Simulation summary

1. Ti2ZrBa3O9 [P-3m1]: PBE calculated E_g^dir 2.333 eV
2. CdI2-type SnSe2, +2% uniaxial strain along [1-100]: HSE06@PBE calculated band-gap energy 0.79 eV [experimental value: SnSe2 (P-3m1): band gap 1.0 eV (n-type)]
3. V2ZnAl [P4/mmm]: PBEsol E_f -0.12 eV/atom
4. PdCo2RuSi8 [P4/mmm]: SevenNet-l3i5 (machine-learned potential) (remark: doubtful: it relaxed to a cell whose proportions differ from the given one's by over 8%) G_Hill 32.53 GPa, Hill Young's modulus E_H 91.38 GPa, elastic stiffness constant C11 205.8 GPa, elastic stiffness constant C12 115.3 GPa, elastic stiffness constant C13 148.9 GPa, elastic stiffness constant C33 211.2 GPa
5. CoRu5 [P-3m1], +1.5% biaxial strain in the (0001) plane: PBE calculated band-gap energy 0.00 eV
6. SnIrSr2O6 [P4/mmm]: r2SCAN near-Fermi-level density of states (DOS, window half-width ≈ 0.2 eV) 0.219 states/eV per atom, spin polarization ratio near the Fermi energy -68.71 %, largest local magnetic moment (spin contribution) 0.650 μ_B
7. TiZrPb2O6 [P4/mmm]: PBE average volume per atom 13.6 Å³ per atom
8. Fe2Ni [Fm-3m]: PBEsol (remark: without LO-TO splitting) highest Γ-point phonon frequency 274 cm^-1
9. In3P2Sb [C222_1]: PBE calculated band-gap energy 0.20 eV
10. BN [P-6m2]: non-SCC DFTB+LJ (tight binding) (remark: doubtful: it includes the strain energy of another functional's geometry) energy per atom referenced to the P63/mmc structure 6.52 meV atom⁻¹
11. BiFeV [F-43m]: PET-OMat-S (machine-learned potential) (remark: without LO-TO splitting) highest Γ-point phonon frequency 236 cm^-1
12. TiHf [C2]: revPBE calculated band-gap energy 0.00 eV